Simulation summary

W3GeSi5 (Fmm2), at 4 GPa | r²SCAN | length of lattice vector a 4.545 Å | unit-cell edge length b 13.63 Å | c-axis length 7.824 Å | density ρ 10.47 g/cm^3 | avg. NN distance r<sub>NN</sub> 2.579 Å | shortest Si–neighbor distance in the first coordination shell 2.568 Å
RbAg<sub>4</sub>In<sub>6</sub> (P-6m2), P = 4 GPa | r²SCAN | length of lattice vector a 8.029 Å | c-axis length 4.479 Å | density ρ 8.008 g/cm^3 | avg. NN distance r<sub>NN</sub> 2.893 Å | shortest In–neighbor distance in the first coordination shell 2.809 Å | longest In bond length in the first coordination shell 3.565 Å
ordered Sn<sub>0.3</sub>Ge<sub>0.3</sub>Si<sub>0.4</sub> (Imm2), (001) in-plane biaxial strain of -1.5% | GGA-PBE | length of lattice vector a 4.080 Å | unit-cell edge length b 4.109 Å | c-axis length 30.14 Å | density ρ 4.511 g/cm^3 | avg. NN distance r<sub>NN</sub> 2.495 Å | shortest Ge–neighbor distance in the first coordination shell 2.449 Å
Ti<sub>3</sub>NbB<sub>4</sub> (Pm), (010) in-plane biaxial strain of -2.4% | GGA-PBE | length of lattice vector a 4.503 Å | unit-cell edge length b 3.100 Å | c-axis length 5.991 Å | density ρ 5.556 g/cm^3 | avg. NN distance r<sub>NN</sub> 2.084 Å | shortest Nb–neighbor distance in the first coordination shell 2.352 Å